Computed values

compound & symmetry & theory & result \\
\hline
BaAu$_{3}$ & Pmmm, No. 47 & DFT-r2SCAN & ε$_{2}$ at 0.5 eV excluding the intraband (Drude) term 3.7; ε$_{2}$ at 0.75 eV excluding the intraband (Drude) term 4.6; ε$_{2}$ at 1 eV excluding the intraband (Drude) term 4.8; ε$_{2}$ at 1.25 eV excluding the intraband (Drude) term 6.7; ε$_{2}$ at 1.5 eV excluding the intraband (Drude) term 15; ε$_{2}$ at 2 eV excluding the intraband (Drude) term 14 \\
C$_{12}$H$_{10}$CuN$_{2}$O$_{6}$ & Cc, No. 9 & r2SCAN+rVV10 & mean local plus induced spin moment per Cu atom 1 μB \\
ZrMnP & P2$_{1}$/m, No. 11 & DFT-r2SCAN & PDOS(E$_{F}$) of zirconium 4d orbitals per eV per atom of Zr 0.56; PDOS(E$_{F}$) of manganese 3d orbitals per eV per atom of Mn 0.63; PDOS(E$_{F}$) of phosphorus 3p orbitals per eV per atom of P 0.068 \\
Pd$_{5}$AuSb & P4/mmm, No. 123 & DFT-r2SCAN & 400–700 nm absorption cross section per volume of a sphere in water in the small-particle limit 19 μm²/μm³; 700–1350 nm absorption cross section per volume of a sphere in water in the small-particle limit 5.5 μm²/μm³ \\